Computed values

β-gallium oxide (C2/m, #12), calcium-on-gallium substitution, charge 0, spin 1/2, on the Ga site with 6 O at a mean 2.00 Å, about C1 symmetry, nucleus: O with 3 Ga at 1.84 to 1.97 Å, 2.81 Å from the atom with the most spin by PBEsol on HSE06 geometries => isotropic ¹⁷O hyperfine coupling a -10.1 MHz, axial ¹⁷O hyperfine coupling b (A∥ = a + 2b) -15.8 MHz, quadrupole coupling eQVzz/h of ¹⁷O 3.44 MHz, net spin on the atom (in its Voronoi cell) 0.101 electrons
monoclinic ZrO2 (P21/c), Se on O's site, charge +1, spin 1/2, on the O site with 3 Zr at a mean 2.09 Å, about C1 symmetry, nucleus: O with 3 Zr at 2.09 to 2.18 Å, 3.04 Å from the atom with the most spin by r2SCAN on HSE06 geometries (remark: this charge is never the stable one; in a test radical the isotropic part was over 25% off the all-electron value) => isotropic ¹⁷O hyperfine coupling a -8.17 MHz, axial ¹⁷O hyperfine coupling b (A∥ = a + 2b) -4.07 MHz